Calculated properties

r2SCAN run on tetragonal RuCuAl4 (P4/mcc, No. 124) (remark: doubtful; without LO-TO splitting) finished: highest zone-center phonon = 412 cm-1